Simulation summary

DFT (PBE) gives RuNi3Si8 (Cmmm) a DOS within ~0.4 eV of EF of 0.253 states/eV per atom.
PBE+U gives CsYCoF6 (P21/m) a unit-cell edge length a of 6.985 Å, a lattice parameter b of 6.157 Å, a unit cell dimension c of 7.730 Å and a conventional-cell β of 114.2 °.
DFT (PBE) predicts that cubic RuTe2 (+3% biaxial strain in the (001) plane, other dimensions held) has an average nearest-neighbour interatomic distance of 2.702 Å, a shortest center-to-vertex distance in the Ru coordination polyhedron of 2.702 Å and a d_max from Ru to its first coordination shell of 2.747 Å.
DFT-LDA gives GeSi2O6 (C222) (+3% uniaxial strain along [001]) an elastic strain energy of 3.115 meV/atom and a σ (uniaxial, tension positive) of 2.488 GPa.
r2SCAN meta-GGA predicts that rhombohedral RuNiGe4 (R-3m) (-1% biaxial strain in the (10-10) plane) has a unit cell dimension c of 20.00 Å, a density ρ of 7.816 g/cm³, an average nearest-neighbour interatomic distance of 2.462 Å, a shortest center-to-vertex distance in the Ni coordination polyhedron of 2.437 Å, a d_max from Ni to its first coordination shell of 2.498 Å and a strain perpendicular to the (10-10) plane of 1.412 %.
PBE+U predicts that monoclinic LiCu2NiF7 (C2/c) has a calculated gap between occupied and unoccupied bands at the sampled k-points (may overestimate the band gap, reported as 0 below 0.1 eV) of 0.75 eV.
r2SCAN+rVV10 predicts that trigonal CdGa2SnO6 (P-3m1) has a calculated Eg of 0.00 eV.
vdW-DF-cx predicts that TaWMo2P4 (Pmm2) (remark: doubtful: it includes the strain energy of another functional's geometry) has a ΔHf of -0.69 eV/atom.
r2SCAN meta-GGA gives crednerite (CuMnO2) (+5.4% shear strain between [001] and [010]) (remark: not the ground state) a total magnetic moment per atom of 1.00 μB per atom.
DFT (PBE) predicts that orthorhombic Se (Pmma) has a DOS within ~0.4 eV of EF of 0.546 states/eV per atom.
MACE-MPA-0 (machine-learned potential) predicts that tetragonal CdMnBi2 (P4/nmm) has a min. optical phonon freq. at Γ (imag. as negative) of -38.44 cm^-1.
DFT (PBEsol) gives tetragonal Sc3In2N5 (I4/mmm) (remark: doubtful: it includes the strain energy of another functional's geometry) a ΔHf of -1.17 eV/atom.
GLLB-SC predicts that monoclinic SnSi5C6 (C2) (at 5 GPa) has an electron effective mass of 0.31 mₑ.
AM05 gives trigonal InGaP2 (P3m1) (-1.6% biaxial strain in the (0001) plane) a calculated Eg of 0.58 eV. Experiment gives unstrained Ga0.5In0.5P (alloy, F-43m) a band gap of 1.98 eV.
DFT (PBEsol) gives tetragonal BaCdAsF (P4/nmm) a mean atomic volume of 22.7 Å^3/atom.
DFT (PBEsol) gives cubic BaCaZr2O6 (Fm-3m) a min. optical phonon freq. at Γ (imag. as negative) of -193.4 cm^-1.